hexagonal CaAu<sub>2</sub>In [P6<sub>3</sub>/mmc] by r2SCAN+SOC → density of states within about 0.2 eV of the Fermi level 0.377 states/eV per atom
trigonal BaMgAu<sub>2</sub>Zn<sub>2</sub> (10-10) [P-3m1], d<sub>slab</sub> = 3.9 Å by HISS (remark: doubtful) → density of states within about 0.2 eV of the Fermi level 0.281 states/eV per atom
hexagonal YCuP (11-20) [P-6m2], d<sub>slab</sub> = 7.8 Å by DFT (LDA) → density of states within about 0.2 eV of the Fermi level 0.738 states/eV per atom
rhombohedral BaSrZnAl (11-20) [R3m], d<sub>slab</sub> = 4.5 Å by hybrid DFT (HSE06) → density of states within about 0.2 eV of the Fermi level 0.792 states/eV per atom
monoclinic Ti<sub>2</sub>TaW<sub>2</sub>Mo<sub>4</sub> (1 0 0) [C2/m], d<sub>slab</sub> = 6.4 Å by DFT (r2SCAN) → density of states within about 0.2 eV of the Fermi level 0.884 states/eV per atom
Ca3Pd2Sn3 [C2/m], (010) surface, 6.9 Å film by DFT (r2SCAN) → density of states within about 0.2 eV of the Fermi level 0.520 states/eV per atom
orthorhombic Ru<sub>2</sub>AgCu<sub>3</sub> (0 1 0) [Amm2], d<sub>slab</sub> = 7.5 Å by DFT (r2SCAN) → density of states within about 0.2 eV of the Fermi level 0.798 states/eV per atom
tetragonal Ta<sub>4</sub>Mn [I4/m] by DFT (PBEsol) → density of states within about 0.2 eV of the Fermi level 0.842 states/eV per atom, shear modulus (Hill average) 65.16 GPa, Young's modulus (Hill average) 178.1 GPa, elastic constant C11 298.6 GPa, elastic constant C12 176.3 GPa, elastic constant C13 182.1 GPa
tetragonal BaRhIrSn<sub>2</sub> (1 0 0) [I-4m2], d<sub>slab</sub> = 6.7 Å by DFT (r2SCAN) (remark: doubtful) → density of states within about 0.2 eV of the Fermi level 0.486 states/eV per atom
Ir2CoGe4 [C2/m] by r2SCAN+rVV10 → density of states within about 0.2 eV of the Fermi level 0.428 states/eV per atom
Y3NiAl3Ge2 [P-62m], (10-10) surface, 6.0 Å film by optB86b-vdW → density of states within about 0.2 eV of the Fermi level 0.403 states/eV per atom
tetragonal Ti<sub>3</sub>Ge<sub>2</sub> (1 0 0) [P4/mbm], d<sub>slab</sub> = 13.5 Å by WC → density of states within about 0.2 eV of the Fermi level 1.065 states/eV per atom
FeCo3Ni8 [P-31m], (10-10) surface, 7.4 Å film by HSEsol (remark: doubtful: the cells may be in different spin or electronic states, so their differences needn't come from the stated change) → density of states within about 0.2 eV of the Fermi level 0.213 states/eV per atom, spin polarisation near the Fermi level -2.89 %, largest spin moment on one atom 3.378 μB
tetragonal NbNi<sub>2</sub>Al [P4/mmm] by DFT (PBEsol) → density of states within about 0.2 eV of the Fermi level 0.697 states/eV per atom, mean Fermi velocity 4.222 10⁵ m/s, shear modulus (Hill average) 86.20 GPa, Young's modulus (Hill average) 225.3 GPa, elastic constant C11 273.9 GPa, elastic constant C12 146.8 GPa
tetragonal PdNi<sub>2</sub>Zn<sub>3</sub> (1 1 0) [P4/mmm], d<sub>slab</sub> = 5.9 Å by DFT (PBEsol) (remark: doubtful) → density of states within about 0.2 eV of the Fermi level 0.419 states/eV per atom
SrPtZn [P4/nmm] by hybrid DFT (HSE06) → density of states within about 0.2 eV of the Fermi level 0.262 states/eV per atom
rhombohedral CoPdNi<sub>2</sub> (11-20) [R3m], d<sub>slab</sub> = 7.7 Å by WC → density of states within about 0.2 eV of the Fermi level 1.406 states/eV per atom, spin polarisation near the Fermi level -73.62 %, largest spin moment on one atom 1.978 μB
Sr<sub>2</sub>Ni<sub>3</sub>, (100) surface slab, around 8 angstroms thick, outermost strontium swapped out for calcium by DFT (PBEsol) → density of states within about 0.2 eV of the Fermi level 0.933 states/eV per atom, spin polarisation near the Fermi level -23.00 %, largest spin moment on one atom 0.293 μB
monoclinic TiTa<sub>2</sub>W<sub>4</sub> (0 0 1) [C2/m], d<sub>slab</sub> = 14.2 Å by DFT (r2SCAN) → density of states within about 0.2 eV of the Fermi level 0.723 states/eV per atom
AuSnBi [P3m1], (11-20) surface, 6.3 Å film by DFT (r2SCAN) → density of states within about 0.2 eV of the Fermi level 0.461 states/eV per atom
tetragonal PtAg (1 1 0) [P4/nmm], d<sub>slab</sub> = 7.9 Å by mBEEF (remark: doubtful) → density of states within about 0.2 eV of the Fermi level 0.658 states/eV per atom
orthorhombic CaNiGa<sub>2</sub> [Cmcm] by DFT (PBEsol) → density of states within about 0.2 eV of the Fermi level 0.453 states/eV per atom
tetragonal YAg<sub>2</sub>GaAl (1 0 0) [P4/nmm], d<sub>slab</sub> = 8.3 Å by DFT (PBEsol) → density of states within about 0.2 eV of the Fermi level 0.655 states/eV per atom
rhombohedral Ti<sub>2</sub>Ru<sub>4</sub>PtAl<sub>3</sub> (11-20) [R3m], d<sub>slab</sub> = 6.4 Å by DFT (PBEsol) → density of states within about 0.2 eV of the Fermi level 0.670 states/eV per atom
ZrNbGa [I4/mmm], (100) surface, 3.8 Å film by DFT (r2SCAN) → density of states within about 0.2 eV of the Fermi level 1.300 states/eV per atom
tetragonal TaRh<sub>2</sub>Ga (1 1 0) [P4/mmm], d<sub>slab</sub> = 8.1 Å by DFT (r2SCAN) → density of states within about 0.2 eV of the Fermi level 0.700 states/eV per atom
tetragonal Nb<sub>7</sub>Mo [I4/mmm] by SG4 → density of states within about 0.2 eV of the Fermi level 1.321 states/eV per atom
tetragonal LaRhBN [P4/nmm] by MS0 → density of states within about 0.2 eV of the Fermi level 0.200 states/eV per atom
tetragonal Mg<sub>5</sub>Pd (1 1 0) [P4/mmm], d<sub>slab</sub> = 9.1 Å by DFT (PBEsol) (remark: doubtful) → density of states within about 0.2 eV of the Fermi level 0.424 states/eV per atom
trigonal ZrNb<sub>3</sub>CN<sub>3</sub> (11-20) [P3m1], d<sub>slab</sub> = 4.6 Å by DFT (PBEsol) → density of states within about 0.2 eV of the Fermi level 0.682 states/eV per atom
TiCoGe [P63mc], (10-10) surface, 13.7 Å film by DFT (PBEsol) → density of states within about 0.2 eV of the Fermi level 1.062 states/eV per atom
rhombohedral Zr<sub>2</sub>Ni<sub>3</sub>Sn<sub>2</sub> (11-20) [R3m], d<sub>slab</sub> = 8.7 Å by hybrid DFT (HSE06) → density of states within about 0.2 eV of the Fermi level 0.418 states/eV per atom